First-principles data

crystal & space group & functional & result & observed \\
\hline
AgCl$_6$NaPd & P312 & r²SCAN & net moment 0.0 μB per atom & - \\
Cl$_6$Na$_3$Y & R$\bar{3}$ & HSE & calculated band gap 6.7 eV & - \\
Bi$_2$Te$_3$ & R$\bar{3}$m & HSE06+D3 & calculated least direct gap 0.63 eV; density 8.21 g/cm³; energy above competing phases -63 meV/atom & smallest direct gap 0.18 eV, density 7.86 g/cm³ (tetradymite structure, from X-ray cell) \\
Ge$_2$IrY & Immm & a learned potential, on slabs that it relaxed and DFT didn't & mean surface energy of the equilibrium shape, from slabs that a learned potential relaxed and DFT didn't 1.67 J/m²; share of the equilibrium shape on its main form of face, from slabs that a learned potential relaxed and DFT didn't 24 %; flatness of the equilibrium shape, from slabs that a learned potential relaxed and DFT didn't 1.06; elongation of the equilibrium shape, from slabs that a learned potential relaxed and DFT didn't 1.2; sphericity of the equilibrium shape, from slabs that a learned potential relaxed and DFT didn't 0.95 & - \\